First-principles data

With r²SCAN+rVV10, we obtain for a freestanding (010)-oriented ZrO<sub>2</sub> thin film 8 cation layers thick, cut from the ferroelectric orthorhombic Pca2_1 phase (polar c axis, 2 O replaced with F (2 F per O) on each face of a 27 Å² surface cell) (remark: not checked against measurements) a surface stress f along the 5.08 Å cell axis (f > 0 for tension) of 0.95 N/m, a surface stress τ transverse to the 5.08 Å unit-cell edge (τ > 0 tensile) of 1.90 N/m and an unsigned shear surface stress along the cell's 5.08 Å side of 0.00 N/m.